DFT results

LaYScAlO6 (R3) was studied in DFT-PBEsol, where its density equals 5.357 g/cm³, its mean distance to the nearest neighbour equals 2.020 Å, its lattice constant a equals 5.596 Å, its lattice constant c equals 13.57 Å, its mean distance from Sc to its 6 nearest neighbours equals 2.160 Å and its mean distance from Y to its 6 nearest neighbours equals 2.224 Å.
Within DFT (r2SCAN), Co6 Ga4 Li1 Zn1 (I4/mmm) is found to have a density of 8.616 g/cm³, a mean distance to the nearest neighbour of 2.426 Å, a lattice constant a of 4.015 Å, a lattice constant c of 16.86 Å, a mean distance from Zn to its 8 nearest neighbours of 2.460 Å and a mean distance from Li to its 8 nearest neighbours of 2.460 Å.
HfLi3AuHg (P3m1) was studied in DFT-PBEsol, where its density equals 9.195 g/cm³, its mean distance to the nearest neighbour equals 2.734 Å, its lattice constant a equals 4.662 Å, its lattice constant c equals 5.726 Å, its mean distance from Au to its 10 nearest neighbours equals 2.899 Å and its mean distance from Li to its 10 nearest neighbours equals 2.974 Å.
Within DFT (r2SCAN), Zr4Co3NiBi4 (P-43m) is found to have a density of 10.02 g/cm³, a mean distance to the nearest neighbour of 2.676 Å, a lattice constant a of 6.197 Å, a mean distance from Ni to its 8 nearest neighbours of 2.695 Å and a mean distance from Co to its 8 nearest neighbours of 2.680 Å.
Si3 Sn1 (P1) was studied in hybrid DFT (HSE06), where its density equals 4.019 g/cm³, its mean distance to the nearest neighbour equals 2.413 Å, its lattice constant a equals 5.897 Å, its lattice constant b equals 5.938 Å, its lattice constant c equals 7.185 Å and its mean distance from Si to its 4 nearest neighbours equals 2.460 Å.
Al5InN5As (Cm) was studied in DFT (r2SCAN), where its density equals 4.311 g/cm³, its mean distance to the nearest neighbour equals 1.954 Å, its lattice constant a equals 5.648 Å, its lattice constant b equals 10.14 Å, its lattice constant c equals 5.310 Å and its β of the conventional cell equals 91.40 °.
Within DFT (r2SCAN), Cs3 K1 Rb2 S6 (Imm2) is found to have a density of 2.776 g/cm³, a mean distance to the nearest neighbour of 2.744 Å, a lattice constant a of 7.236 Å, a lattice constant b of 15.13 Å, a lattice constant c of 8.753 Å and a mean distance from Rb to its 6 nearest neighbours of 3.437 Å.
N3 Ti2 Zr1 (C2/m) was studied in DFT (r2SCAN), where its density equals 6.049 g/cm³, its mean distance to the nearest neighbour equals 2.110 Å, its lattice constant a equals 9.758 Å, its lattice constant b equals 4.386 Å, its lattice constant c equals 6.186 Å and its β of the conventional cell equals 108.3 °.
Within DFT-PBEsol, Co8 Ir1 Rh1 Ru4 (Pm) is found to have a density of 11.67 g/cm³, a mean distance to the nearest neighbour of 2.483 Å, a lattice constant a of 4.480 Å, a lattice constant b of 2.587 Å, a lattice constant c of 14.45 Å and a β of the conventional cell of 95.89 °.
Within DFT (r2SCAN), Cu2 La1 Ni2 Sc1 (P$\bar{3}$m1) is found to have a density of 6.817 g/cm³, a mean distance to the nearest neighbour of 2.591 Å, a lattice constant a of 4.152 Å, a lattice constant c of 6.990 Å, a mean distance from Cu to its 7 nearest neighbours of 2.603 Å and a mean distance from Ni to its 7 nearest neighbours of 2.600 Å.
Within DFT (r2SCAN), Zn3HgS4 (P63mc) is found to have a density of 5.184 g/cm³, a mean distance to the nearest neighbour of 2.364 Å, a lattice constant a of 7.782 Å, a lattice constant c of 6.412 Å, a mean distance from Zn to its 4 nearest neighbours of 2.343 Å and a mean distance from Hg to its 4 nearest neighbours of 2.545 Å.
Ag1 Au1 Ta3 (I4mm) was studied in DFT (r2SCAN), where its density equals 16.07 g/cm³, its mean distance to the nearest neighbour equals 2.827 Å, its mean distance from Ag to its 14 nearest neighbours equals 3.027 Å and its mean distance from Au to its 14 nearest neighbours equals 3.023 Å.
Nb1 Pt1 S2 Se1 Te1 (P1) was studied in r2SCAN+D3(BJ), where its density equals 7.088 g/cm³, its mean distance to the nearest neighbour equals 2.456 Å, its lattice constant a equals 6.937 Å, its lattice constant b equals 7.012 Å, its lattice constant c equals 7.086 Å and its mean distance from Se to its 3 nearest neighbours equals 2.606 Å.
Within r2SCAN+rVV10, Co3 Ni1 Pt4 Se16 (P1) is found to have a density of 8.234 g/cm³, a mean distance to the nearest neighbour of 2.403 Å, a lattice constant a of 8.035 Å, a lattice constant b of 8.072 Å, a lattice constant c of 8.835 Å and a mean distance from Co to its 6 nearest neighbours of 2.377 Å.
Co1 Ru5 Ta1 Ti1 (Pm) was studied in DFT (r2SCAN), where its density equals 11.85 g/cm³, its mean distance to the nearest neighbour equals 2.605 Å, its lattice constant a equals 4.757 Å, its lattice constant b equals 4.304 Å, its lattice constant c equals 5.428 Å and its β of the conventional cell equals 90.75 °.
Within DFT (r2SCAN), Ir4 Pb1 Sn3 (Imm2) is found to have a density of 13.91 g/cm³, a mean distance to the nearest neighbour of 2.700 Å, a lattice constant a of 4.032 Å, a lattice constant b of 11.33 Å, a lattice constant c of 6.964 Å and a mean distance from Sn to its 6 nearest neighbours of 2.706 Å.
Ga3 In1 Rh4 Zr4 (Imm2) was studied in DFT (r2SCAN), where its density equals 8.773 g/cm³, its mean distance to the nearest neighbour equals 2.645 Å, its lattice constant a equals 4.400 Å, its lattice constant b equals 12.28 Å, its lattice constant c equals 7.713 Å and its mean distance from Ga to its 3 nearest neighbours equals 2.531 Å.
Within DFT (r2SCAN), C6 Hf2 Ta6 V1 (Immm) is found to have a density of 13.12 g/cm³, a mean distance to the nearest neighbour of 2.152 Å, a lattice constant a of 4.366 Å, a lattice constant b of 9.510 Å, a lattice constant c of 9.545 Å and a mean distance from Hf to its 4 nearest neighbours of 2.259 Å.
Within DFT (r2SCAN), N3 P5 Sn4 (R3) is found to have a density of 5.482 g/cm³, a mean distance to the nearest neighbour of 2.002 Å, a lattice constant a of 8.374 Å, a lattice constant c of 10.05 Å, a mean distance from N to its nearest neighbour of 1.718 Å and a mean distance from P to its nearest neighbour of 1.868 Å.
BaSrCuAsO (Pm) was studied in hybrid DFT (HSE06), where its density equals 5.484 g/cm³, its mean distance to the nearest neighbour equals 2.346 Å, its lattice constant a equals 6.834 Å, its lattice constant b equals 4.129 Å, its lattice constant c equals 8.562 Å and its β of the conventional cell equals 108.0 °.
Within DFT-PBEsol, LiSrMgSiN3 (C2/m) is found to have a density of 3.647 g/cm³, a mean distance to the nearest neighbour of 1.968 Å, a lattice constant a of 5.728 Å, a lattice constant b of 9.912 Å, a lattice constant c of 6.118 Å and a β of the conventional cell of 97.76 °.
Ta3W5 (R32) was studied in DFT (r2SCAN), where its density equals 17.93 g/cm³, its mean distance to the nearest neighbour equals 2.640 Å, its lattice constant a equals 7.259 Å, its lattice constant c equals 8.901 Å, its mean distance from W to its 12 nearest neighbours equals 2.918 Å and its mean distance from Ta to its 12 nearest neighbours equals 2.953 Å.
Within hybrid DFT (HSE06), Bi4 Ca4 Cl3 I1 O8 (Cm) is found to have a density of 5.634 g/cm³, a mean distance to the nearest neighbour of 2.394 Å, a lattice constant a of 11.38 Å, a lattice constant b of 11.15 Å, a lattice constant c of 6.642 Å and a β of the conventional cell of 108.3 °.
Within DFT (r2SCAN), Pd1 Si1 (P4/nmm) is found to have a density of 7.861 g/cm³, a mean distance to the nearest neighbour of 2.449 Å and a mean distance from Pd to its 10 nearest neighbours of 2.679 Å. Experimentally, Pd1 Si1 (MnP type, Pnma) has a density of 7.693 g/cm³ (X-ray density).